Computed values

mBEEF gives the Ti_i[0] defect in Zr2TiGeO8 (C222) (48-atom supercell, elemental reference states) (remark: doubtful: it includes the strain energy of another functional's geometry) a formation enthalpy of 0.95 eV.

r2SCAN+D3(BJ) gives a neutral Cl-on-Ge antisite in Y2GeCl2 (R-3m) (35-atom cell, from the pure elements) a formation enthalpy of -1.29 eV.

DFT (r2SCAN) gives Ta4CdRh11 (Ama2) (distant pair) an electronic DOS in a window of about ±0.4 eV centered on the Fermi energy of 0.547 states/eV per atom.

As measured, undoped Y2O3 (Ia-3) has a band gap of 5.6 eV (approximate value). hybrid DFT (HSE06) gives H substituting for O in cubic Y2O3 (Ia-3) (1 in 24) a theoretical widest gap in the density of states around EF of 4.136 eV, a theoretical energy of the lowest unoccupied state relative to the highest occupied state of 1.403 eV, a net μ_spin per cell of 1 μB and a largest local spin magnetic moment μ_spin of 0.054 μB.

DFT (r2SCAN) gives a neutral H interstitial in Ti2NbRuAl4 (Pmmm) (32-atom cell) an electronic DOS in a window of about ±0.4 eV centered on the Fermi energy of 0.587 states/eV per atom.

DFT (r2SCAN) gives the Sb_Te defect (site 1 of 3) in ordered CdSe0.125Te0.875 (Fmm2) (doped with 7.14% antimony) a theoretical widest gap in the density of states around EF of 0.916 eV and a theoretical energy of the lowest unoccupied state relative to the highest occupied state of 0.000 eV.

DFT (r2SCAN) predicts that the Cd_Sc defect in KScTi2O6 (C2/c) (on 1 of 4 sublattice sites) has a net μ_spin per cell of 1 μB and a largest local spin magnetic moment μ_spin of 0.191 μB.

hybrid DFT (HSE06) gives Al3In2GaP4As2 (Cm) a theoretical bandgap of 2.18 eV.

r2SCAN-L predicts that the Va_Sb[0] defect (site 1 of 2) in Ga7P2As3Sb2 (P1) (28-atom supercell, elemental reference states) (remark: doubtful: it includes the strain energy of another functional's geometry) has a formation enthalpy of 2.66 eV.

DFT (r2SCAN) predicts that the Ca_V defect in A15 V3Co (on 1 of 24 sublattice sites) has a ΔE_sub of 4.35 eV.

r2SCAN-L predicts that the (110) surface of MoCo3Al2 (P4/mmm) (9.7 Å film) has an electronic DOS in a window of about ±0.2 eV centered on the Fermi energy of 0.748 states/eV per atom.

hybrid DFT (HSE06) gives Ti4TaAl5 (P4/mmm) an electronic DOS in a window of about ±0.2 eV centered on the Fermi energy of 0.515 states/eV per atom.

DFT (r2SCAN) gives Bi substituting for Si (5-fold site) in GdCoSi3 (I4mm) (1 in 15) a ΔE_sub of 2.13 eV.

hybrid DFT (HSE06) gives Y2CuO4 (Cmce) an electronic DOS in a window of about ±0.4 eV centered on the Fermi energy of 0.106 states/eV per atom.

DFT (LDA) predicts that a neutral Rh-on-Al antisite (site 4 of 4) in Rh2Ni5Al7 (P2/m) (28-atom cell) has an electronic DOS in a window of about ±0.4 eV centered on the Fermi energy of 0.515 states/eV per atom.

OFR2 predicts that LaTl5Te4 (C2/m) has a theoretical smallest valence-to-conduction band gap at the same k-point of 1.359 eV.

DFT (PBEsol) gives the (001) surface of Na2AgCl3 (I4/mmm) (8.3 Å film) an electron affinity (EA) of 2.62 eV.

DFT (r2SCAN) gives the Zr_Hf defect (14-fold site) in Hf4O (Pm-3m) (on 1 of 32 sublattice sites) a ΔE_sub of -0.12 eV.

DFT (r2SCAN) gives the H_i[0] defect in Ba2AgZn3In4 (P-4m2) (30-atom host supercell) a largest displacement magnitude among host-lattice atoms of 0.294 Å.

EAM (force field) predicts that the (100) Fe2Ni surface (Pnma) (10.0-Å-thick slab) has a surface formation energy of 1.98 J/m^2.

DFT (r2SCAN) predicts that SnGe (P63mc) has a formation energy from the elements of 0.05 eV atom⁻¹.

B3LYP gives the N_O defect (3-fold site) in La2PbSnO6 (R3) (on 1 of 24 sublattice sites) a theoretical widest gap in the density of states around EF of 2.138 eV, a theoretical energy of the lowest unoccupied state relative to the highest occupied state of 1.671 eV, a net μ_spin per cell of 1 μB and a largest local spin magnetic moment μ_spin of 0.267 μB.

DFT (r2SCAN) predicts that BaSbAs (P3m1) has a theoretical bandgap of 0.00 eV.

DFT (PBEsol) gives the Ga_Pt defect (site 3 of 5) in Pt7Cu5 (C2) (on 1 of 21 sublattice sites) a ΔE_sub of -1.24 eV.